Computed values

HISS + transition-state theory with a kT/h prefactor predicts that a Si dangling bond (backed by three Si, a model of the Pb1 centre) near the interface of SiO2 on Si(001) (model 3) (1.0 Å into the Si from interface 1, total charge 0, reaction: Si• + H2 → Si-H + H) (remark: one path at one site in one model; the same calculation in HSE06 missed its lab check) has a log10(k_forward [s⁻¹]), ZPE included, at 125 °C of -0.7, a log10(k_forward [s⁻¹]), ZPE included, at 400 °C of 5.1, a log10 k_−1 (k_−1 in s⁻¹, reverse step, ZPE-corrected) at 125 °C of 10.8 and a log10 k_−1 (k_−1 in s⁻¹, reverse step, ZPE-corrected) at 400 °C of 11.9.